DFT results

Task: estimate the ωB97M-V/SMD//B3LYP-D4 result for the second intermediate in the aqueous cleavage of the Ti-O bond of Ti(OSiH3)2(OH)-OSiH3 (a cluster model of a silicate of Ti) by HF2⁻ (3 further explicit waters, etchant at 1 mol/L, a path on which the metal first binds the new group; at this point: with the bond whole and a new group other than water on the metal).
Answer: Ti-O Wiberg bond order (bond to the leaving group) 0.87, intrinsic atomic orbital charge on the central Ti 1.52 e and intrinsic atomic orbital charge on the leaving O -0.89 e

Task: estimate the ωB97M-V/SMD//B3LYP-D4 result for the TS for cleavage of the Ti-O bond of the TiO2 cluster model Ti(OH)F2-OTi(OH)3 by acid hydrolysis with aqueous H3O⁺ (3 further explicit waters, etchant at 1 mol/L, hydrolysis; at this point: Ti-O breaks).
Answer: Ti-O Wiberg bond order (bond to the leaving group) 0.03, intrinsic atomic orbital charge on the central Ti 1.61 e and intrinsic atomic orbital charge on the leaving O -0.73 e

Q: What does ωB97M-V/SMD//B3LYP-D4 give for the first transition state in the aqueous cleavage of the Ti-O bond of Ti(OSiH3)2(OH)-OSiH3 (a cluster model of a silicate of Ti) by HCl (3 further explicit waters, etchant at 1 mol/L, its parts already together, a path on which the metal first binds the new group; at this point: Ti-Cl forms)?
A: The Ti-O Wiberg bond order (bond to the leaving group) is 0.28, the intrinsic atomic orbital charge on the central Ti is 1.45 e, the intrinsic atomic orbital charge on the leaving O is -0.87 e and the Ti-Cl Wiberg bond order (forming bond) is 0.20.

Q: What does ωB97M-V/SMD//B3LYP-D4 give for the first transition state in the aqueous cleavage of the Ti-O bond of Ti(OH)3-OTi(OH)3 (a cluster model of TiO2) by HF (4 further explicit waters, etchant at 1 mol/L, a path on which the metal first binds the new group; at this point: Ti-F forms)?
A: The Ti-O Wiberg bond order (bond to the leaving group) is 0.70, the intrinsic atomic orbital charge on the central Ti is 1.50 e, the intrinsic atomic orbital charge on the leaving O is -0.69 e and the Ti-F Wiberg bond order (forming bond) is 0.07.